Simulation summary

NbWS2Se2 in Cm, sheet, 2 ML | DFT-LDA | work function 5.93 eV
LiAg in I41/amd, (001) surface, 7.5 Å film | PBE+D4 | work function 3.36 eV
GeSb2Se4 in R3m, sheet, 2 ML | rev-vdW-DF2 (remark: doubtful) | work function 5.80 eV
NbSe2, selenium-site arsenic in a sheet, -0.75% in-plane biaxial strain, 12.5% As doping | DFT (PBE) | work function 5.37 eV
IrPtO4 in P-421m, (100) surface, 6.9 Å film | DFT (PBE) | work function 6.64 eV
TiCrC2 (11-20) in R-3m, 8.8 Å thin film | DFT (PBEsol) (remark: doubtful) | work function 4.46 eV
GaSe, gallium-site zinc in a sheet, 1-in-18 replacement | DFT (PBEsol) (remark: doubtful) | work function 5.45 eV
CrAlB3 (010) in Cm, 5.9 Å thin film | DFT (PBEsol) (remark: doubtful) | work function 4.35 eV
HfWO4, (010) film, t_film ≈ 10 Å, surface ∥ parent {110}_tet | DFT (PBE) | work function 3.36 eV
Pt2Al3 in P-3m1, (10-10) surface, 10.9 Å film | DFT (PBEsol) | work function 4.79 eV
AgF2 in P21/c, sheet, 2 ML | PBE+D3(BJ) | work function 7.15 eV
BaPtSb (11-20) in P-6m2, 6.8 Å thin film | DFT (PBE) | work function 3.36 eV
O1-CoO2 in P-3m1, sheet, 3 layers | r²SCAN+rVV10 | work function 8.09 eV
NiSi2, (111) film, thickness ≈ 9 Å | DFT (PBEsol) | work function 4.53 eV
WC-type NbN (11-20), 8.8 Å thin film | DFT (PBEsol) | work function 4.16 eV; vs observed: NbN (phase not stated): work function = 3.92 eV
TaNb2N3 (10-10) in R32, 8.8 Å thin film | rev-vdW-DF2 | work function 4.39 eV
TiNbGe2Si2 in C2, (100) surface, 8.5 Å film | DFT (PBE) | work function 4.10 eV
alpha-Sr2VO4 in I4/mmm, (001) surface, 12.8 Å film | DFT (PBEsol) | work function 1.94 eV
WC-type MoN (11-20) in P-6m2, 4.3 Å thin film | DFT (PBE) | work function 4.08 eV; vs observed: MoN (phase not stated): work function = 5.33 eV (capacitor top electrode material)
Li2Mg (100) in Cmcm, 9.8 Å thin film | r²SCAN+D3(BJ) | work function 3.53 eV
MoSi (001) in P213, 4.8 Å thin film | optB86b-vdW | work function 4.77 eV
β-Co (001), 8.7 Å thin film | DFT (PBEsol) | work function 4.80 eV; vs observed: Co (fcc, Fm-3m): work function = 5 eV
RuNiAl6 in P-6m2, (11-20) surface, 8.4 Å film | DFT-LDA | work function 4.61 eV
ordered Ta0.5Nb0.5N (10-10) in P-3m1, 5.0 Å thin film | DFT (PBE) | work function 4.49 eV
Sn2Si3CGe4 (010) in Imm2, 7.9 Å thin film | DFT (PBE) | work function 4.68 eV
Zr3CN2 (001) in I4/mmm, 20.8 Å thin film | DFT (PBEsol) | work function 2.48 eV
HfTa2Si6 in C222, (001) surface, 13.3 Å film | WC | work function 4.07 eV
H2CdO2, P substituting for O in a sheet, 12.5% P | RPBE (remark: doubtful) | work function 2.96 eV
MnP-type PdSi (010) in Pnma, 5.2 Å thin film | DFT (PBE) | work function 4.54 eV
SiC (11-20) in R-3m, 4.6 Å thin film | r2SCAN meta-GGA | work function 4.42 eV; vs observed: SiC (hexagonal (listed as wurtzite), P63mc): work function = 4.4 eV
ordered Zr0.5Ti0.5Sn (100) in Pmn21, 4.2 Å thin film | DFT (PBEsol) | work function 4.38 eV
CuBiOTe in P4/nmm, (100) surface, 4.0 Å film | DFT (PBEsol) | work function 3.78 eV